- tetragonal Ir4CoAl5 in P4/mmm, (101) slab, 11.6 Å thick film: r2SCAN DOS within ~0.2 eV of EF 0.305 states/eV per atom, near-EF spin polarization -11.84 %, maximum local spin moment 0.851 μ_B